Calculated properties

| formula | symmetry | method | result |
|---|---|---|---|
| AuGe2Sc2 | P4/mbm, #127 | r²SCAN | ħω_p (intraband, unscreened) 3.66 eV; minimum unscreened plasma energy over polarizations 3.54 eV; lowest bulk plasmon energy 15.84 eV; solar absorptance of an opaque sample 49 %; daylight transmission at 10 nm thickness 24 %; width of the hyperbolic region 0.00 eV |
| Ni5InSe | P4/mmm | r²SCAN | ħω_p (intraband, unscreened) 3.01 eV; minimum unscreened plasma energy over polarizations 2.93 eV; lowest bulk plasmon energy 15.67 eV; plasmonic quality factor −ε1/ε2 at 633 nm 0.59; solar absorptance of an opaque sample 37 %; daylight transmission at 10 nm thickness 30 % |